Calculated properties

Compound & Symmetry & Case & Method & Computed widest gap near the Fermi level [eV] & Computed gap between filled and empty levels [eV] \\
\hline
rhombohedral YInSe$_3$ & #160 & iodine incorporated on the selenium sublattice (next to 1 In), on 1 of 21 sublattice sites & rMS-RPBEl & 0.707 & 0.000 \\
monoclinic Ga$_6$PAs$_4$Sb & #8 & - & HSE06 & 0.865 & 0.865 \\